Calculations on the reaction Ir(cod)Cp(g) + 1/2 CH3OH(g) → Ir(s) + cod(g) + CpH(g) + 1/2 HCHO(g) (cod: 1,5-cyclooctadiene) with rev-vdW-DF2 (remark: this method missed its lab check, putting depositions too far uphill) yield a reaction energy without zero-point or thermal corrections of 0.43 eV, a reaction free energy at 200 °C with each gas at 1 bar of -0.57 eV, a reaction free energy at 300 °C with each gas at 1 bar of -0.77 eV and a reaction free energy at 400 °C with each gas at 1 bar of -0.96 eV.

Calculations on the reaction Co(CO)4(g) + SiH3N(CH3)2(g) → CoSi(s) + CH3NCH2(g) + 4 CO(g) + 2 H2(g) with r²SCAN+rVV10//rev-vdW-DF2 (remark: this method missed its lab check, putting depositions too far uphill) yield a reaction energy without zero-point or thermal corrections of 2.89 eV, a reaction free energy at 200 °C with each gas at 1 bar of -0.53 eV, a reaction free energy at 300 °C with each gas at 1 bar of -1.15 eV and a reaction free energy at 400 °C with each gas at 1 bar of -1.78 eV.

Calculations on the reaction 3 Ni(s) + SiH(CH3)3(g) → Ni3Si(s) + 1/2 C(s) + 5/2 CH4(g) with rev-vdW-DF2 (remark: not checked against measurements) yield a reaction energy without zero-point or thermal corrections of -2.21 eV, a reaction free energy at 200 °C with each gas at 1 bar of -2.95 eV, a reaction free energy at 300 °C with each gas at 1 bar of -3.11 eV and a reaction free energy at 400 °C with each gas at 1 bar of -3.26 eV.

With RPBE//rev-vdW-DF2, we obtain for the reaction TiCpCl3(g) + Si3H8(g) → TiSi2(s) + CpH(g) + SiCl2(g) + 3 H2(g) + HCl(g) (remark: this method missed its lab check, putting depositions too far uphill) a reaction energy without zero-point or thermal corrections of 2.56 eV, a reaction free energy at 200 °C with each gas at 1 bar of 0.20 eV, a reaction free energy at 300 °C with each gas at 1 bar of -0.25 eV and a reaction free energy at 400 °C with each gas at 1 bar of -0.70 eV.